First-principles data

crystal	symmetry	system	theory	remark	result
single Na atom on freestanding InSe monolayer with one Se vacancy in the top Se layer	-	-	RPBE on r2SCAN+rVV10 geometries	the same calculation in r2SCAN+rVV10 missed its lab check	maximum binding energy over all sites, relative to the free atom (positive = bound) 1.61 eV; saddle-point energy for passing through, measured from the free-atom limit 0.74 eV; energy of the lowest-energy site referenced to the adatom on the pristine sheet -0.62 eV; saddle-point energy for permeation through the sheet, relative to an adatom on the pristine sheet 1.73 eV
gas-phase reaction BiH2Br → BiH2 + Br	-	-	ωB97M(2)//PBE0-D3(BJ)	not checked against measurements	enthalpy of bond dissociation at 298 K 248.7 kJ/mol
wurtzite aluminium nitride	-	Ge_Al, net magnetization 1 μB (q = 0), 0 μB (q = -1)	HSE06	one charge is never the lowest (negative U)	(−1/0) charge transition level above the VBM 4.29 eV; (−1/0) charge transition level below the CBM 1.31 eV
hexagonal rhenium	P6₃/mmc, No. 194	deformation-type intrinsic stacking fault (I2) on (0001)	r2SCAN	not checked against measurements	planar fault energy 201 mJ/m²; unrelaxed fault energy 208 mJ/m²
the reaction [CH3][N]1[Si]2[N]([CH3])[C]12[CH3]* → cyclo[C(CH3)N(CH3)SiN(CH3)]* on Ir(111)	-	-	RPBE//rev-vdW-DF2	an earlier saddle may be higher; further bonds break past the saddle	forward activation barrier from the adsorbed reactant 2.03 eV
third intermediate in the aqueous cleavage of the Si-O bond of Si(OSiH3)3-OH (a cluster model of SiO2) by water	-	3 further explicit waters, in pure water, associative path; at this point: adduct	ωB97M-V/SMD//B3LYP-D4	-	Si-O Wiberg bond order (bond to the leaving group) 0.33; IAO-derived charge of the silicon center 1.87 e; charge of the departing O atom in the intrinsic atomic orbital basis -0.71 e
tausonite (strontium titanium trioxide)	-	P_Ti	DD-RSH-CAM	-	shortest P–O bond length, q = +1 1.74 Å; distance of the P atom from the lattice site, charge +1 0.00 Å; shortest P–O bond length, q = -1 1.63 Å; distance of the P atom from the lattice site, charge -1 0.53 Å
aqueous complexation reaction [Cr(NH₃)₄(H₂O)₂]3+ + NH₃ = [Cr(NH₃)₅(H₂O)]3+ + H₂O	-	-	ωB97M-V/SMD//B3LYP-D4 with 12 explicit outer waters	this method missed its lab check; the method's mean absolute error on like measurements is 1.8 log units	binding constant expressed as log10 K at 25 °C 4.1; standard Gibbs energy of reaction (ΔrG°) at 25 °C -23.5 kJ/mol
intermediate in the gas-phase formation of TaClF₄ and AlCl₂F from TaF₅ and AlCl₃ via ligand exchange	-	singlet state, after bond formation but before bond cleavage	ωB97M-V//ωB97X-D3(BJ)	not checked against measurements	ΔH(298 K) relative to separated reactants -127.8 kJ/mol
fluorinated α-Al₂O₃(0001) with 15.3 μ-F per nm², after adsorbing 5.8 HF/nm²	-	surface area of 1.37 nm² per cell	r2SCAN+rVV10	a rebuilt layer, which a real surface needn't reach	VBM position of the slab on the absolute vacuum scale -8.89 eV; E_LUMO − E_vac of the slab -1.94 eV
amorphous InGaZnO_x (In/Ga/Zn molar ratio 3/1/1)	-	O atom (bonded to 2 In and 2 Ga; 2.77 Å from the defect) at interstitial H (charge -1; as H on metal; nearest metals Zn at 1.7 Å, In at 1.9 Å, In at 3.0 Å, In at 3.3 Å and Ga at 3.4 Å)	LAK on r2SCAN geometries	such values missed their lab check; a learned potential made the glass; usually not the lowest form at this charge	electric quadrupole coupling constant C_Q of the O-17 nucleus 3.09 MHz
amorphous InGaZnO_x (In/Ga/Zn molar ratio 2/1/2)	-	O atom (bonded to 2 In and 1 Zn at 1.95 to 2.20 Å), quenched structure 3, no defects	r2SCAN with semicore states	such values missed their lab check; a learned potential made the glass	electric quadrupole coupling constant C_Q of the O-17 nucleus 4.91 MHz